First-principles data

| Crystal | Space group | Case | Method | Remark | Result |
|---|---|---|---|---|---|
| TiSi2 | Cmcm | B migration by the interstitial mechanism, on the way B takes a site of Si and pushes that atom out | RPBE on rescaled r²SCAN geometries | not checked against measurements; one hop wasn't confirmed by a DFT saddle, so a barrier may be higher; reaching this path from the most stable site may cost more | migration barrier for diffusion along [001] (without zero-point energy) 1.24 eV; migration barrier for diffusion along [001] (with zero-point energy from r2SCAN) 1.20 eV |
| NbSi<sub>2</sub> (niobium disilicide) | P6<sub>2</sub>22, hexagonal | hydrogen interstitial migration | PBEsol on rescaled r²SCAN geometries | not checked against measurements | migration barrier for diffusion along [001] (without zero-point energy) 0.49 eV; migration barrier for diffusion along [001] (with zero-point energy from r2SCAN) 0.46 eV |
| TaN (tantalum nitride) | P-6m2, hexagonal | argon interstitial migration, at rest Ar takes a site of N and pushes that atom out | PBEsol on rescaled r²SCAN geometries | not checked against measurements; the small cell strains the interstitial, raising its energy; a lower, broken-up form of the interstitial isn't counted; the small cell strains the saddle, raising its energy; a lower path may have been missed; reaching this path from the most stable site may cost more | migration barrier for diffusion along [001] (without zero-point energy) 2.17 eV; migration barrier for diffusion along [001] (with zero-point energy from r2SCAN) 2.16 eV |
| Ta (tantalum) | P4<sub>2</sub>/mnm, tetragonal | sulfur interstitial migration | DFT-r2SCAN | not checked against measurements | migration barrier for diffusion along [001] (without zero-point energy) 1.05 eV; migration barrier for diffusion along [001] (with zero-point energy) 1.03 eV |
| RuO<sub>2</sub> (ruthenium dioxide) | P4<sub>2</sub>/mnm, tetragonal | helium interstitial migration | r²SCAN+rVV10 on rescaled r²SCAN geometries | not checked against measurements; run without spin, though r2SCAN would give the crystal moments | migration barrier for diffusion along [001] (without zero-point energy) 0.09 eV; migration barrier for diffusion along [001] (with zero-point energy from r2SCAN) 0.08 eV |